Calculated properties

* Tl3OCl (space group P6_3/mmc, #194): r²SCAN+rVV10 Bader partial charge averaged over Tl sites 0.65 e, Bader partial charge averaged over O sites -1.18 e, Bader partial charge averaged over Cl sites -0.76 e